At the rev-vdW-DF2 level, Mo–(cyclic CCHCHCHCH) fragment on the Mo(110) surface shows a shortest bond from adsorbate Mo to surface Mo of 2.44 Å, a shortest bond from adsorbate C to surface Mo of 2.16 Å, a Mo-C bond length within the adsorbate of 2.13 Å and a longest C-C bond length within the adsorbate of 1.48 Å.